Simulation summary

Q: What does DFT-LDA give for Cu2Se2SiTe2Zn [No. 1] (remark: doubtful: it includes the strain energy of another functional's geometry)?
A: The ΔE_mix vs. P1 Cu2ZnSiTe4 and P1 Cu2ZnSiSe4 is 9.655 meV atom⁻¹.